* amorphous In2O3, In atom (bonded to 5 O; 3.71 Å from the defect) at an O vacancy (charge +2; the missing O was bonded to 3 In; nearest metals In at 2.5 Å, In at 2.7 Å, In at 2.8 Å, In at 2.9 Å and In at 3.6 Å): HSE06 on r2SCAN geometries (remark: such values missed their lab check, which had only other elements; a learned potential made the glass) ¹¹⁵In NQCC (C_Q) 238 MHz
* underdense amorphous InGaZnO4 of density 4.75 g/cm³, In atom (neighbours O at 2.04, 2.16, 2.16 and 2.24 Å; H at 1.82 Å; nearest metal In at 3.04 Å; 1.66 Å from the defect) at an O vacancy holding one H (charge +1; as H on metal; the missing O was bonded to 2 In and 1 Zn; nearest metals In at 1.7 Å, In at 2.4 Å, Ga at 3.1 Å, Zn at 3.3 Å and In at 3.6 Å): LAK on r2SCAN geometries (remark: such values missed their lab check, which had only other elements; a learned potential made the glass) ¹¹⁵In NQCC (C_Q) -296 MHz, η_Q 0.62
* a-In–Ga–Zn–O with cation ratio In:Ga:Zn = 1:1:2, In atom (neighbours O at 2.05, 2.19, 2.23, 2.24 and 2.37 Å; H at 1.78 Å; nearest metal Zn at 3.14 Å; 1.78 Å from the defect) at interstitial H (charge -1; as H on metal; nearest metals In at 1.8 Å, In at 2.0 Å, In at 2.9 Å, Zn at 3.0 Å and Zn at 3.0 Å): LAK on r2SCAN geometries (remark: such values missed their lab check, which had only other elements; a learned potential made the glass; usually not the lowest form at this charge; includes a lasting rearrangement of the glass) ¹¹⁵In NQCC (C_Q) -342 MHz, η_Q 0.47
* a-In–Ga–Zn–O with cation ratio In:Ga:Zn = 3:1:2, In atom (bonded to 6 O; 3.74 Å from the defect) at an O vacancy (charge 0; the missing O was bonded to 1 In, 2 Ga and 1 Zn; nearest metals In at 1.7 Å, Ga at 2.0 Å, Zn at 2.1 Å, Ga at 2.2 Å and In at 3.7 Å): LAK on r2SCAN geometries (remark: such values missed their lab check, which had only other elements; a learned potential made the glass; it may ionize in a larger cell; the sign means little, as η is near 1) ¹¹⁵In NQCC (C_Q) 112 MHz
* amorphous In-Ga-Zn oxide (In:Ga:Zn = 10:1:1), In atom (bonded to 6 O at 2.08 to 2.37 Å), defect-free, quenched sample 1: r2SCAN with semicore states (remark: such values missed their lab check, which had only other elements; a learned potential made the glass) ¹¹⁵In NQCC (C_Q) -211 MHz
* a-In–Ga–Zn–O with cation ratio In:Ga:Zn = 2:1:2, In atom (bonded to 6 O at 2.08 to 2.40 Å), no defects, quench #1: r2SCAN with semicore states (remark: such values missed their lab check, which had only other elements; a learned potential made the glass) ¹¹⁵In NQCC (C_Q) 260 MHz
* a-In–Ga–Zn–O with cation ratio In:Ga:Zn = 1:2:1, In atom (bonded to 6 O; 2.47 Å from the defect) at interstitial H (charge -1; as a hydroxyl; nearest metals In at 2.5 Å, In at 2.6 Å, In at 2.6 Å, Ga at 2.9 Å and In at 3.0 Å): HSE06 on r2SCAN geometries (remark: such values missed their lab check, which had only other elements; a learned potential made the glass; it may ionize in a larger cell; metals trap two of the electrons, and in HSE06 such forms are almost never as stable as charge +1; includes a lasting rearrangement of the glass) ¹¹⁵In NQCC (C_Q) -223 MHz
* a-In–Ga–Zn–O with cation ratio In:Ga:Zn = 5:1:6, In atom (bonded to 6 O; 3.87 Å from the defect) at interstitial H (charge -1; as H on metal; nearest metals Zn at 1.7 Å, Zn at 1.8 Å, In at 2.6 Å, In at 2.9 Å and Ga at 3.0 Å): LAK on r2SCAN geometries (remark: such values missed their lab check, which had only other elements; a learned potential made the glass; usually not the lowest form at this charge) ¹¹⁵In NQCC (C_Q) -212 MHz
* a-In–Ga–Zn–O with cation ratio In:Ga:Zn = 1:1:4, In atom (neighbours O at 2.10, 2.13, 2.13, 2.17 and 2.19 Å; nearest metal Ga at 2.98 Å; 2.29 Å from the defect) at an O vacancy (charge +2; the missing O was bonded to 1 In, 1 Ga and 1 Zn; nearest metals In at 2.3 Å, Zn at 2.5 Å, Ga at 2.7 Å, In at 3.4 Å and In at 3.5 Å): HSE06 on r2SCAN geometries (remark: such values missed their lab check, which had only other elements; a learned potential made the glass) ¹¹⁵In NQCC (C_Q) 329 MHz, η_Q 0.12
* amorphous In-Ga oxide (In:Ga = 3:1), In atom (bonded to 6 O; 3.86 Å from the defect) at an O vacancy holding two H (charge 0; as two H on metals; the missing O was bonded to 3 In; nearest metals In at 1.9 Å, In at 2.1 Å, In at 2.1 Å, In at 3.7 Å and In at 3.7 Å): r2SCAN (remark: such values missed their lab check, which had only other elements; a learned potential made the glass) ¹¹⁵In NQCC (C_Q) -162 MHz, η_Q 0.42
* indium zinc oxide (amorphous, 1 In per 2 Zn), In atom (bonded to 6 O; 3.83 Å from the defect) at an O vacancy (charge +2; the missing O was bonded to 3 In and 2 Zn; nearest metals Zn at 2.2 Å, In at 2.4 Å, In at 2.4 Å, Zn at 2.4 Å and In at 2.6 Å): LAK on r2SCAN geometries (remark: such values missed their lab check, which had only other elements; a learned potential made the glass) ¹¹⁵In NQCC (C_Q) 66 MHz
* a-In–Ga–Zn–O with cation ratio In:Ga:Zn = 5:1:3, In atom (neighbours O at 2.11, 2.17, 2.17, 2.20 and 2.32 Å; H at 1.88 Å; nearest metal Ga at 3.11 Å; 1.88 Å from the defect) at interstitial H (charge -1; as H on metal; nearest metals In at 1.9 Å, In at 2.1 Å, Ga at 2.2 Å, Zn at 3.0 Å and Zn at 3.1 Å): HSE06 on r2SCAN geometries (remark: such values missed their lab check, which had only other elements; a learned potential made the glass; usually not the lowest form at this charge) ¹¹⁵In NQCC (C_Q) -197 MHz, η_Q 0.41
* amorphous In-Zn oxide (In:Zn = 5:1), In atom (bonded to 6 O at 2.11 to 2.50 Å), defect-free, quenched sample 2: r2SCAN (remark: such values missed their lab check, which had only other elements; a learned potential made the glass; the sign means little, as η is near 1) ¹¹⁵In NQCC (C_Q) -275 MHz, η_Q 0.93
* a-In–Ga–Zn–O with cation ratio In:Ga:Zn = 2:2:1, In atom (bonded to 6 O; 2.67 Å from the defect) at interstitial H (charge -1; as a hydroxyl; nearest metals In at 2.5 Å, In at 2.7 Å, Ga at 2.8 Å, In at 2.8 Å and In at 2.9 Å): LAK on r2SCAN geometries (remark: such values missed their lab check, which had only other elements; a learned potential made the glass; metals trap two of the electrons, and in HSE06 such forms are almost never as stable as charge +1) ¹¹⁵In NQCC (C_Q) 94 MHz
* indium zinc oxide (amorphous, 1 In per 1 Zn), In atom (bonded to 6 O; 3.88 Å from the defect) at interstitial H (charge -1; as H on metal; nearest metals Zn at 1.8 Å, In at 1.9 Å, Zn at 2.0 Å, Zn at 3.0 Å and In at 3.1 Å): r2SCAN (remark: such values missed their lab check, which had only other elements; a learned potential made the glass; it may ionize in a larger cell; usually not the lowest form at this charge) ¹¹⁵In NQCC (C_Q) -123 MHz, η_Q 0.89
* a-In–Ga–Zn–O with cation ratio In:Ga:Zn = 3:1:1, In atom (bonded to 5 O at 2.07 to 2.26 Å), no defects, quench #2: r2SCAN (remark: such values missed their lab check, which had only other elements; a learned potential made the glass) ¹¹⁵In NQCC (C_Q) -154 MHz, η_Q 0.66
* indium gallium oxide (amorphous, 2 In per 1 Ga), In atom (bonded to 6 O; to 5 O without the defect; 2.70 Å from the defect) at interstitial H (charge -1; as a hydroxyl; nearest metals Ga at 2.4 Å, In at 2.5 Å, Ga at 2.6 Å, In at 2.6 Å and In at 2.7 Å): HSE06 on r2SCAN geometries (remark: such values missed their lab check, which had only other elements; a learned potential made the glass; metals trap two of the electrons, and in HSE06 such forms are almost never as stable as charge +1) ¹¹⁵In NQCC (C_Q) 213 MHz
* a-In–Ga–Zn–O with cation ratio In:Ga:Zn = 2:1:1, In atom (bonded to 6 O; 3.62 Å from the defect) at interstitial H (charge -1; as H on metal; nearest metals In at 1.8 Å, In at 2.3 Å, Zn at 2.4 Å, Zn at 3.0 Å and Zn at 3.1 Å): HSE06 on r2SCAN geometries (remark: such values missed their lab check, which had only other elements; a learned potential made the glass; usually not the lowest form at this charge; the sign means little, as η is near 1) ¹¹⁵In NQCC (C_Q) 199 MHz
* a-In–Ga–Zn–O with cation ratio In:Ga:Zn = 4:2:3, In atom (bonded to 5 O; 3.64 Å from the defect) at an O vacancy holding one H (charge -1; as H on metal; the missing O was bonded to 3 In; nearest metals In at 1.4 Å, In at 2.1 Å, In at 2.3 Å, Zn at 2.9 Å and Zn at 3.3 Å): HSE06 on r2SCAN geometries (remark: such values missed their lab check, which had only other elements; a learned potential made the glass; it may ionize in a larger cell; metals trap two of the electrons, and in HSE06 such forms are almost never as stable as charge +1) ¹¹⁵In NQCC (C_Q) -174 MHz